DFT results

* Nb doping on the Al site in an amorphous Al2O3 capacitor stack with Ru(0001) electrodes on both sides, interface 1, 2.1 Å from the electrode's outermost plane, site bonded to 3 O and 2 Ru, 10.5×10¹³ /cm²: HSE (remark: one site in one model; run without spin; a hybrid's energy for a metal is a doubtful reference; not checked against measurements) formation energy at the electrode's Fermi level (against bcc Nb and fcc Al) 1.52 eV